Calculated properties

According to rev-vdW-DF2, a neutral O interstitial defect (O_i) in BN [No. 187] (supercell size: 36 atoms) has a largest shift of a host atom of 0.221 Å.

According to DFT-r2SCAN, a neutral As interstitial (As_i) in c-BAs (supercell size: 32 atoms) has a largest shift of a host atom of 1.147 Å.

According to DFT-PBE, a neutral Zr interstitial (Zr_i) in HfZrO4 [No. 7] (supercell size: 24 atoms) has a largest shift of a host atom of 0.346 Å.

According to DFT-PBEsol, a neutral Li interstitial in NaH [Fm-3m] (32-atom cell) has a largest shift of a host atom of 0.396 Å.

According to DFT-PBE, a neutral C interstitial defect (C_i) in HfMoN2 [No. 187] (supercell size: 36 atoms) has a largest shift of a host atom of 0.776 Å.

According to DFT-PBE, a neutral N interstitial defect (N_i) in Fe2CoAl [No. 123] (supercell size: 32 atoms) has a largest shift of a host atom of 0.099 Å.

At the DFT-PBEsol level, neutral C on the Si site (CSi) (next to 1 C) in Si3CGe2 [No. 156] (supercell size: 24 atoms) shows a largest shift of a host atom of 0.341 Å.

According to DFT-r2SCAN, a neutral O interstitial defect (O_i) in TaNbCN [No. 160] (supercell size: 28 atoms) has a largest shift of a host atom of 0.349 Å.

At the DFT-PBE level, a neutral P interstitial (P_i) in InGa3Al2P6 [No. 1] (supercell size: 24 atoms) shows a largest shift of a host atom of 1.048 Å.

According to DFT-PBEsol, a neutral H interstitial defect (H_i) in WReO6 [No. 123] (supercell size: 32 atoms) has a largest shift of a host atom of 0.147 Å.

According to DFT-PBEsol, a neutral N interstitial (N_i) in HfTi2N3 [No. 139] (supercell size: 30 atoms) has a largest shift of a host atom of 0.658 Å.

According to DFT-PBEsol, a neutral C interstitial in BaB6 [R-3m] (under +3% of biaxial strain in the (111) plane, 28-atom cell) has a largest shift of a host atom of 0.421 Å.

At the DFT-PBEsol level, a neutral O interstitial (O_i) in Ag2BiO3 [No. 7] (supercell size: 24 atoms) shows a largest shift of a host atom of 0.869 Å.

At the DFT-PBEsol level, a neutral Ta interstitial (Ta_i) in TaNbC [No. 156] (supercell size: 27 atoms) shows a largest shift of a host atom of 2.271 Å.

At the DFT-r2SCAN level, a neutral Al interstitial in D019 YAl3 [P63/mmc] (24-atom cell) shows a largest shift of a host atom of 0.874 Å.

At the DFT-PBEsol level, a neutral O interstitial defect (O_i) in Sc3AlN4 [No. 221] (supercell size: 32 atoms) shows a largest shift of a host atom of 0.525 Å.

At the DFT-PBEsol level, a neutral B vacancy (VB) (site 2 of 2) in MnCoB2 [No. 119] (supercell size: 32 atoms) shows a largest shift of a host atom of 0.055 Å.

According to DFT-PBE, a neutral O interstitial (O_i) in La3YO6 [No. 156] (supercell size: 30 atoms) has a largest shift of a host atom of 0.703 Å.

At the DFT-PBE level, a neutral O vacancy (VO) (4-fold site) in HfZr2TiO8 [No. 121] (supercell size: 24 atoms) shows a largest shift of a host atom of 0.150 Å.

According to DFT-PBE, a neutral N interstitial in Ga2Al2N3As [Cm] (32-atom cell) has a largest shift of a host atom of 0.692 Å.

According to DFT-PBE, a neutral O interstitial defect (O_i) in SiGe5N8 [No. 6] (supercell size: 28 atoms) has a largest shift of a host atom of 0.460 Å.

At the DFT-r2SCAN level, a neutral H interstitial defect (H_i) in W2C [No. 162] (supercell size: 27 atoms) shows a largest shift of a host atom of 0.042 Å.

According to DFT-PBEsol, a neutral O interstitial defect (O_i) in L12 TiPd3 (supercell size: 32 atoms) has a largest shift of a host atom of 0.243 Å.

According to DFT-PBEsol, a neutral O interstitial in Rb2MoAgCl6 [Fm-3m] (30-atom cell) has a largest shift of a host atom of 0.207 Å.

At the DFT-r2SCAN level, a neutral Ba interstitial (Ba_i) in Ba2IrO4 [No. 139] (supercell size: 35 atoms) shows a largest shift of a host atom of 0.626 Å.

At the DFT-PBEsol level, a neutral O interstitial (O_i) in GaAl3O6 [No. 146] (supercell size: 40 atoms) shows a largest shift of a host atom of 0.746 Å.

At the DFT-PBE level, a neutral F interstitial defect (F_i) in BiFeO2S [No. 99] (supercell size: 30 atoms) shows a largest shift of a host atom of 1.224 Å.

At the DFT-r2SCAN level, a neutral Si interstitial (Si_i) in tr6-CaSi2 (supercell size: 24 atoms) shows a largest shift of a host atom of 2.085 Å.

At the DFT-PBE level, a neutral Cd vacancy (VCd) in MgCd2ZnS2O2 [No. 38] (supercell size: 32 atoms) shows a largest shift of a host atom of 0.802 Å.

At the DFT-r2SCAN level, a neutral Si interstitial in Sn2GeSi5 [P-42m] (32-atom cell) shows a largest shift of a host atom of 0.063 Å.

At the r²SCAN+D3(BJ) level, a neutral H interstitial defect (H_i) in HfTiSe4 [No. 164] (supercell size: 24 atoms) shows a largest shift of a host atom of 0.134 Å.

At the DFT-PBEsol level, a neutral In interstitial (In_i) in InGa4AlP6 [No. 1] (supercell size: 24 atoms) shows a largest shift of a host atom of 2.461 Å.